Simulation summary

Calculations on a (100) slab of S1 Se4 Sr5 [#139] (6.5 Å film) with HSE yield a computed minimum direct band gap of 1.842 eV.

Calculations on a (100) slab of Ag2 Sn1 [#139] (3.6 Å film) with PBEsol+D3 (remark: doubtful) yield a density of states N(E) averaged over approximately EF ± 0.2 eV of 0.627 states/eV per atom.